First-principles data

Crystal, Symmetry, System, Theory, Remark, l = 1 component of the spin population in the atom's PAW sphere [electrons]
alpha-Al2O3, R-3c, "Ga on Al's site next to Zn on Al's site, charge 0, spin 1/2, about C1 symmetry, nucleus: O with 2 Al at 1.81 to 1.89 Å, 1 Zn at 1.91 Å and 1 Ga at 2.01 Å, 4.1 Å from the atom with the most spin", hybrid DFT (HSE06), "HSE06, which gave the structure, may spread the hole too far", 0.040